Computed values

Within TPSS, ZrTiAs₂Se₂ (Imm2, #44) is found to have a density of states within about 0.4 eV of the Fermi level of 0.232 states/eV per atom.

potassium samarium selenide (KSmSe₂) (R3̄m, #166) (fixed KSmTe₂ cell) was studied in DFT (PBEsol), where its mean distance to the nearest neighbour equals 3.183 Å and its mean distance from the Se site to its 6 nearest neighbours equals 3.335 Å.

Within DFT (PBEsol), the Mn-Co-Ni compound Mn₃CoNi₄ (P4/mmm, #123) (biaxial ε∥ = -1.5%, (001) plane) is found to have a lattice constant a of 2.388 Å, a lattice constant c of 14.49 Å, a density of 9.212 g/cm³, a mean distance to the nearest neighbour of 2.388 Å, a shortest distance from Co to its first shell of neighbours of 2.388 Å and a longest distance from Co to its first shell of neighbours of 2.472 Å.

Within DD-RSH-CAM, CO2 (P42/mnm) is found to have a theoretical smallest direct gap of 12.54 eV.

Si₄Ge₃Sn (Pmm2, #25) was studied in DFT (PBEsol), where its hole mass (harmonic mean over directions) equals 0.132 m_e.

the La-Co-Ga compound La₂CoGa₈ (P4/mmm, #123) was studied in MACE-MPA-0 (machine-learned potential) (remark: without LO-TO splitting), where its top optical phonon equals 224 cm-1.

Within HSE06 hybrid DFT, Mg₃Zn₂CdS₃Se₃ (Cm, #8) is found to have a theoretical smallest direct gap of 2.812 eV.

Within SOGGA11, chalcopyrite AgGaS₂ (I4̄2d, #122) ([100] axis strained uniaxially by +2%) is found to have an energy relative to the unstrained cell of -10.51 meV/atom and a uniaxial stress, positive in tension of 0.394 GPa.

SiGe (P4̄m2, #115) (biaxial ε∥ = +0.5%, (100) plane) was studied in B3LYP, where its onset of strong absorption (10 per μm) equals 3.199 eV, its reflectance at 589 nm equals 32.20 %, its refractive index at 589 nm equals 3.623, its extinction coefficient at 589 nm equals 0.028, its refractive index at 193 nm equals 1.793 and its extinction coefficient at 193 nm equals 3.330.

sodium copper iodide (Na₄CuI₅) (R3̄m, #166) was studied in TASK, where its theoretical smallest direct gap equals 3.057 eV.

calcite-type InBO3 (R-3c) (-1% uniaxial strain along [1-100]) was studied in r2SCAN meta-GGA, where its energy relative to the unstrained cell equals 0.834 meV/atom and its uniaxial stress, positive in tension equals -2.360 GPa.

AlWTiHf₂N₅ (Imm2, #44) ([010] axis strained uniaxially by +2%) was studied in DFT (PBEsol), where its theoretical band gap equals 0.00 eV.

Within PET-OMat-S (machine-learned potential), the Nb-Mn-Fe compound Nb₄Mn₃Fe (Pmmm, #47) is found to have a shear modulus (Hill average) of 78.39 GPa, a Young's modulus (Hill average) of 207.2 GPa, a Poisson's ratio (Hill average) of 0.322, a longitudinal speed of sound in a polycrystal of 5.927 km/s, a transverse speed of sound in a polycrystal of 3.040 km/s and an elastic Debye temperature of 415.8 K.

Within GW (G0W0@HSE06), Ba2AgLiTe2F2 (P-4m2) (+6.75% shear strain between [001] and [100]) is found to have a theoretical band gap of 3.48 eV.

indium silver cobalt antimonide (In₃Ag₂Co₂Sb₃) (P3m1, #156) was studied in HSEsol+SOC, where its theoretical band gap equals 0.00 eV.

Within DFT (PBEsol), the Hf-Pd-In compound HfPd₂In (P4/mmm, #123) (biaxial ε∥ = +0.8%, (001) plane) is found to have a lowest optical phonon at the zone centre (negative if imaginary) of 86.98 cm⁻¹.

Within DFT (PBEsol), Li₂HPS₄ (P1, #1) ([100] axis strained uniaxially by -3%) is found to have a volume of 18.0 Å³/atom.

Within DFT-LDA, platinum lead silicide (Pt₂PbSi₂) (P6₃/mmc, #194) is found to have a density of states within about 0.2 eV of the Fermi level of 0.334 states/eV per atom.

Within v2-sregTM, CdSnSi₂O₇ (C2, #5) is found to have an onset of strong absorption (10 per μm) of 5.043 eV, a reflectance at 589 nm of 8.724 %, a refractive index at 589 nm of 1.838, an extinction coefficient at 589 nm of 0.000, a refractive index at 193 nm of 1.943 and an extinction coefficient at 193 nm of 0.377.

Within DFT (PBEsol), silver hafnium niobium carbide (AgHfNbC) (P2/m, #10) is found to have a bulk modulus of 156 GPa.

Mg₂Cd₃Se₃Te₂ (R3m, #160) (biaxial ε∥ = -1.5%, (101̄0) plane) was studied in DFT (PBEsol), where its theoretical smallest direct gap equals 0.286 eV.

Within EAM (force field), the Pt-Cu compound Pt₂Cu₃ (I4/mmm, #139) (remark: doubtful: it relaxed to a cell whose proportions differ from the given one's by over 8%) is found to have an elastic constant C44 of 79.33 GPa, a Poisson's ratio (Hill average) of 0.367, a longitudinal speed of sound in a polycrystal of 3.880 km/s, a transverse speed of sound in a polycrystal of 1.780 km/s and an elastic Debye temperature of 257.6 K.

B3P2As (P3m1) was studied in GFN1-xTB (tight binding), where its mean electron mass equals 0.46 m_e.

wurtzite AlAs ([0001] axis strained uniaxially by -2%) was studied in PBEsol+D3 (remark: doubtful), where its mean electron mass equals 0.18 m_e. Experiment gives unstrained AlAs (F-43m) an electron mass of 0.71 m_e (density-of-states, X minimum).